{"compound": "AlN(0001)A with a CoSi(111) overlayer", "method": "r2SCAN+rVV10", "shortest distance across [Å]": 1.82, "interface dipole [eV]": 2.27}
{"compound": "Na2Te(111) with a PdCu3(111) overlayer", "method": "r2SCAN+rVV10", "shortest distance across [Å]": 2.78, "interface dipole [eV]": 2.46}
{"compound": "cubic C(111) with a SnS(100) overlayer", "method": "r2SCAN+rVV10", "shortest distance across [Å]": 1.98}
{"compound": "BeO(11-20) with a Pt(111) overlayer", "method": "r2SCAN+rVV10", "shortest distance across [Å]": 2.16, "interface dipole [eV]": 1.19}
{"compound": "MgO(100) with a BaNb4O6(001) overlayer", "method": "r2SCAN+rVV10", "shortest distance across [Å]": 2.17, "interface dipole [eV]": 0.221}
{"compound": "Fm-3m Co2MnSi(110) on Fd-3m Mg2GeO4(110)", "method": "r2SCAN+rVV10", "shortest distance across [Å]": 1.84, "interface dipole [eV]": -0.782}
{"compound": "BaSnO3(100) with a Ti(0001) overlayer, coincidence cell 2", "method": "r2SCAN+rVV10", "shortest distance across [Å]": 1.86, "interface dipole [eV]": 1.23}
{"compound": "ZnF2(100) with a Mo2N(001) overlayer", "method": "r2SCAN+rVV10", "shortest distance across [Å]": 2.03, "interface dipole [eV]": -1.59}
{"compound": "NaBr(100) with an Ir(100) overlayer", "method": "r2SCAN+rVV10", "shortest distance across [Å]": 2.81, "interface dipole [eV]": 2.22}
{"compound": "P63/mmc Ti(0001) on Fd-3m La2Hf2O7(110)", "method": "r2SCAN+rVV10", "shortest distance across [Å]": 1.95, "interface dipole [eV]": 2.33}
{"compound": "ZrSiO4(110) with a Ru(10-11) overlayer", "method": "r2SCAN+rVV10", "shortest distance across [Å]": 2.04, "interface dipole [eV]": 0.0870}
{"compound": "P63/mmc Ti2AlN(0001) on Fm-3m Li3Sb(111)", "method": "r2SCAN+rVV10", "shortest distance across [Å]": 2.76, "interface dipole [eV]": 2.91}
{"compound": "ZnGa2O4(100) with a ZnSnP2(100) overlayer", "method": "r2SCAN+rVV10", "shortest distance across [Å]": 1.90}
{"compound": "Ge(110) with a WC(10-11) overlayer, coincidence cell 3", "method": "r2SCAN+rVV10", "shortest distance across [Å]": 2.20, "interface dipole [eV]": -0.465}
{"compound": "tetragonal ZrO2(001) with a NbIr3(100) overlayer", "method": "r2SCAN+rVV10", "shortest distance across [Å]": 2.00, "interface dipole [eV]": 0.956}
{"compound": "Fd-3m Si(111) on P63/mmc GaSe(0001)", "method": "r2SCAN+rVV10", "shortest distance across [Å]": 3.31}
{"compound": "Mg3Sb2(0001) with a W2C(010) overlayer", "method": "r2SCAN+rVV10", "shortest distance across [Å]": 2.14}
{"compound": "SnTe(100) with an Al(100) overlayer", "method": "r2SCAN+rVV10", "shortest distance across [Å]": 2.86, "interface dipole [eV]": 0.232}
{"compound": "P42/mnm IrO2(100) on R-3c LaAlO3(10-14)", "method": "r2SCAN+rVV10", "shortest distance across [Å]": 1.90, "interface dipole [eV]": 1.32}
{"compound": "ZnRh2O4(111) with an Au(111) overlayer", "method": "r2SCAN+rVV10", "shortest distance across [Å]": 2.46, "interface dipole [eV]": 0.828}
{"compound": "AgAlTe2(101) with a Pt(111) overlayer", "method": "r2SCAN+rVV10", "shortest distance across [Å]": 2.35, "interface dipole [eV]": 0.872}
{"compound": "BaZrO3(100) with a MnSb(10-10) overlayer, coincidence cell 2", "method": "r2SCAN+rVV10", "shortest distance across [Å]": 2.26, "interface dipole [eV]": 2.75}
{"compound": "Cmcm Sr3Sn2O7(100) on Fd-3m C(100)", "method": "r2SCAN+rVV10", "shortest distance across [Å]": 1.28}
{"compound": "Pm-3m FeRh(100) on Fm-3m NaBr(100)", "method": "r2SCAN+rVV10", "shortest distance across [Å]": 2.88, "interface dipole [eV]": 1.53}